Calculated properties

Q: What does BEEF-vdW, on RPBE's structures give for NbSi2 (001) (C222) (slab: large)?
A: The BEEF-vdW fluorine adsorption energy E_ads is -1.65 eV.